rev-vdW-DF2 predicts that Al(CH3)3 on Al/Ni-terminated NiAl(110) with preadsorbed acac (1.2 nm⁻²) (1.64 nm² cell, acac: acetylacetonate) has a d_min(Al–Ni), adsorbate Al to surface Ni of 2.47 Å, a shortest Al-Al bond length at the adsorbate/surface interface of 2.77 Å, a d_min(C–Al), adsorbate C to surface Al of 2.16 Å and a longest Al-C bond length in the adsorbate of 2.30 Å.